compound	symmetry	case	theory	remark	result
Mn$_{3}$MgTe$_{4}$	P-4m2, no. 115	neutral Mn$_{Mg}$ defect, cell size N$_{atoms}$ = 32	DFT (PBEsol)	-	net spin moment of the cell 4.999 μB; largest spin moment on one atom 4.131 μB
Ga$_{2}$TeSe	P-6m2, no. 187	Cd$_{Ga}$ defect (next to 1 Ga and 3 Te), sublattice concentration 1/16	PBEsol+D3(BJ)	doubtful	net spin moment of the cell 0.000 μB; largest spin moment on one atom 0.000 μB
cubic aluminium trifluoride	-	neutral V$_{Al}$ defect, cell size N$_{atoms}$ = 32	DFT-LDA	-	net spin moment of the cell 3 μB; largest spin moment on one atom 0.441 μB
In2Ga2Se3Te	P3m1	P substituting for Se (site 3 of 3), 16.7% P	DFT (PBE)	doubtful	net spin moment of the cell 0.101 μB; largest spin moment on one atom 0.021 μB
CaZn3O4	R3m	F substituting for O (site 2 of 4), 25% F	PBEsol+U	doubtful	net spin moment of the cell 0.171 μB; largest spin moment on one atom 0.027 μB
zinc-blende magnesium telluride	-	Sb$_{Mg}$ defect, Sb doping level: 6.25%	DFT (PBE)	-	net spin moment of the cell 0.996 μB; largest spin moment on one atom 0.229 μB
MnK$_{6}$O$_{4}$	P6$_{3}$mc, no. 186	In$_{Mn}$ defect, sublattice concentration 1/4	RPBE	doubtful: the moment doesn't fit the electron count, so bands are partly filled on this k-mesh	net spin moment of the cell 14.26 μB; largest spin moment on one atom 4.144 μB
lithium metatantalate	Cmcm, no. 63	neutral Ta$_{Li}$ defect, cell size N$_{atoms}$ = 30	DFT (PBE)	doubtful	net spin moment of the cell 1.998 μB; largest spin moment on one atom 0.536 μB
AlInN$_{2}$	Cm, no. 8	neutral In$_{i}$ defect, cell size N$_{atoms}$ = 36	DFT (PBE)	doubtful	net spin moment of the cell 0.411 μB; largest spin moment on one atom 0.035 μB
In4TeSe2S	P3m1	P substituting for Se (site 2 of 2), 25% P	DFT-LDA	doubtful	net spin moment of the cell 0.140 μB; largest spin moment on one atom 0.041 μB
lunar caustic	R3c, no. 161	neutral V$_{N}$ defect, cell size N$_{atoms}$ = 40	DFT (PBE)	doubtful	net spin moment of the cell 1 μB
Na2HCl	R-3m	S substituting for Cl, under -0.8% of biaxial strain in the (0001) plane ({111} on the underlying cubic axes), 1 in 7	PW91	-	net spin moment of the cell 1 μB; largest spin moment on one atom 0.386 μB
Al$_{2}$In$_{3}$ScN$_{6}$	P3m1, no. 156	S$_{N}$ defect (next to 3 Al and 1 In), sublattice concentration 1/24	DFT (PBE)	doubtful: the moment doesn't fit the electron count, so bands are partly filled on this k-mesh	net spin moment of the cell 0.544 μB; largest spin moment on one atom 0.022 μB
GaInN$_{2}$	P3m1, no. 156	C$_{N}$ defect (next to 4 Ga), +2.4% biaxial strain in the (0001) plane (indexed on the ordered cell), 6.25% C doping	HSEsol	doubtful	net spin moment of the cell 0.000 μB; largest spin moment on one atom 0.000 μB
SnSiS$_{2}$Se$_{2}$	C2, no. 5	Ga$_{Si}$ defect, biaxial ε$_{∥}$ = +3% on (001) ≡ {110}_tet, doping level 1/5	DFT (PBE)	doubtful: the moment doesn't fit the electron count, so bands are partly filled on this k-mesh	net spin moment of the cell 0.741 μB; largest spin moment on one atom 0.207 μB
AlScYLaO$_{6}$	R3, no. 146	Ba$_{La}$ defect, sublattice concentration 1/4	DFT (PBE)	-	net spin moment of the cell 0.927 μB; largest spin moment on one atom 0.083 μB